Computed values

compound & symmetry & system & functional & remark & result \\
\hline
otherwise hydrogen-covered germanium (001)-(2×1) surface & - & reaction SiH2Cl* + H* → SiH2* + HCl(g) (elimination from an adsorbed fragment; the group's Cl leaves with the other site's H) at neighbouring atoms of two dimers in one row (Ge-SiH2Cl and Ge-H), periodic surface cell, 2.56 nm² & HSE06-D3(BJ)//r2SCAN+rVV10 & not checked against measurements; the path's product lies well above the lowest & reverse barrier from the adsorbed products 0.06 eV; overall reaction barrier, maximum energy rise from any state to a subsequent state, including product desorption 2.99 eV \\
wurtzite AlN & P6$_{3}$mc & N-on-Al antisite defect (NAl), spin state with total moment 2 μB for defect charge -2 and 1 μB for defect charge -3, metastable form of the defect at charge -3 & r²SCAN & such barriers missed their lab check, and real ones can be far lower & height of the crossing point above the initial-state minimum in the configuration coordinate diagram, electron capture at q = -2 0.01 eV; Marcus barrier for electron capture in charge state -2 0.00 eV \\
Si$_{4}$O$_{5}$N$_{2}$ with an amorphous structure & - & reaction Si-O + NH3 → Si-NH2 + H-O of one molecule with one Si-O bond, one typical bond, r = 1.61 Å, θ(Si–O–Si) = 131°, nearest neighbors of attacked Si: 3 O and 1 N, of leaving O: 2 Si & r2SCAN on r2SCAN+rVV10 geometries & barely checked against measurements; a learned potential made the glass; probably about 0.2 eV too low, to judge by coupled cluster on molecules; the attacked bond doesn't fully break & transition-state energy relative to the gas-phase molecule and pristine glass 2.12 eV; barrier height from the molecule's lowest-energy configuration adjacent to the bond 1.79 eV \\
cyclo-[CH$_{2}$CH$_{2}$CH$_{2}$CH$_{2}$CHCH] on Si-terminated Mo$_{5}$Si$_{3}$(110) & - & - & detailed balance with unit sticking on optB88-vdW//rev-vdW-DF2 & the same calculation in rev-vdW-DF2 missed its lab check on binding energies & log10 of the rate constant for desorption in s⁻¹ at 200 °C 3.1; log10 of the rate constant for desorption in s⁻¹ at 300 °C 5.7; log10 of the rate constant for desorption in s⁻¹ at 400 °C 7.5 \\
reaction Mo(Cp)* → Mo* + (Cp)* on Mo(110) precovered with 10.7 O per nm² & - & cell cross-section 1.12 nm^2 & RPBE//rev-vdW-DF2 & the layer rearranges into a higher form than its reference, and a lower one may exist; the layer has a lower arrangement that the search missed; the saddle has no imaginary mode on a rigid slab; DFT didn't follow the whole path & transition-state energy relative to the separately adsorbed products 1.80 eV \\
beta-Si$_{3}$N$_{4}$ & P6$_{3}$/m & C–O defect pair (C$_\text{Si}$–O$_\text{i}$), charge -1, spin 1/2, about C1 symmetry, nucleus: N with 3 Si at 1.73 to 1.75 Å, 2.75 Å from the atom with the most spin & HSE06 & this charge is never the stable one & smallest-magnitude principal value of the ¹⁴N hyperfine tensor 1.82 MHz; intermediate-magnitude principal value of the ¹⁴N hyperfine tensor 1.84 MHz; principal ¹⁴N hyperfine coupling constant of largest magnitude 6.93 MHz; core spin-polarisation contribution to the ¹⁴N Fermi contact term -1.45 MHz \\
C2 adsorbed on the Si-terminated Mo$_{3}$Si(110) surface & - & - & rev-vdW-DF2 & - & net charge of the adsorbed species by Bader analysis -2.12 e; work function shift on adsorption at 1 adsorbate per 1.35 nm² 0.03 eV; highest adsorbate normal-mode frequency (harmonic approximation) 1476 cm^-1 \\
gas-phase reaction MoO2HI → MoO2 + HI & - & - & PBE0-D3(BJ) & - & absolute value of the TS imaginary frequency 616 cm^-1; TS Mo-H bond distance (cleaving bond) 2.758 Å; TS Mo-I bond distance (cleaving bond) 2.826 Å; length of the incipient I-H bond at the first-order saddle point 1.646 Å \\
amorphous In-Zn oxide (In:Zn = 1:3) & - & Zn atom (neighbours O at 1.82, 1.84 and 1.96 Å; nearest metal Zn at 2.68 Å; 2.73 Å from the defect) at an O vacancy (charge +2; the missing O was bonded to 1 In and 3 Zn; nearest metals In at 2.1 Å, Zn at 2.3 Å, Zn at 2.7 Å, Zn at 3.1 Å and Zn at 3.2 Å) & r²SCAN & such values missed their lab check; a learned potential made the glass & electric quadrupole interaction constant C_Q(⁶⁷Zn) 56.0 MHz; η$_{Q}$ 0.59 \\
reaction Cu(cyclo[CCHCHCHCH])* → Cu* + cyclo[CCHCHCHCH]* on Al-terminated θ-CuAl2(001) & - & - & harmonic transition-state theory on optB88-vdW//rev-vdW-DF2 & the same calculation in rev-vdW-DF2 missed its lab check on barriers; the saddle has no imaginary mode on a rigid slab; the surface itself rearranges & log10 of the forward rate coefficient in s⁻¹ at 200 °C 10.9; log10 of the forward rate coefficient in s⁻¹ at 300 °C 11.2; log10 of the forward rate coefficient in s⁻¹ at 400 °C 11.4 \\
WSi$_{2}$ & - & (3 2 $\bar{3}$)-oriented surface, C11b structure, unreconstructed, vicinal to (110) & LDA on rescaled PBEsol geometries & not checked against measurements & work function φ 4.60 eV \\
bare Cu(111) slab & - & C atom (bonded to 2 H and 2 C; one of 2 alike) of intact adsorbed BuNH2, adsorption density 1.14 nm⁻² & r2SCAN on r2SCAN+rVV10 geometries & the hole is probably overscreened in this small cell & Bader atomic charge q(C) in the core-hole final state, hole charge counted -1.09 e; adsorbate's uptake of Bader electrons in response to core ionisation (overstates the charge transfer) 0.33 \\
perovskite CdZrO3 & - & stress-free, space group R3c, pseudocubic axes a ≤ b ≤ c, single domain at 0 K and fixed strain & r2SCAN+rVV10 with PBEsol's Born charges and ε∞ & not checked against measurements & static ε$_{r}$ (E ∥ a) 27.1; total (electronic + ionic) dielectric constant along b 27.1; static dielectric constant along c 27.1 \\
reaction Ti(N(CH3)2)2Cl* + AlH(CH3)2Cl* → TiH(N(CH3)2)2Cl* + Al(CH3)2Cl* on Al-terminated Al3Ti(110) & - & - & RPBE//rev-vdW-DF2 & this method puts whole depositions too far uphill; an adsorbate has partly split & reaction energy E$_{rxn}$, non-interacting separate adsorbates -0.06 eV \\
Si$_{27}$C$_{18}$O$_{45}$H$_{54}$ model of organosilicate glass (SiCOH) with a methyl-to-silicon ratio of 2:3 & - & one Ne atom, lowest-energy interstitial site of one cell, centre 3.18 Å from the nearest pristine host atom, shortest contact with the host Ne···H 3.13 Å & r2SCAN+rVV10 & not checked against measurements; the glass is a bond-switching model & incorporation energy relative to the isolated gas species (negative if bound) -0.14 eV; ΔZPE of dissolution 0.01 eV \\
free-standing ($\bar{1}$01) slab of monoclinic (P21/c) Hf$_{0.5}$Zr$_{0.5}$O$_{2}$ with 8 cation layers & - & ordering: alternating Hf/Zr planes, cell: 1×2, adsorbates: none & r2SCAN+rVV10 & not checked against measurements & effective coordination number in cation layer 1 from the surface, averaged over both faces 4.8; effective coordination number in cation layer 2 from the surface, averaged over both faces 6.8; effective coordination number in cation layer 3 from the surface, averaged over both faces 6.9; effective coordination number in cation layer 4 from the surface, averaged over both faces 6.8 \\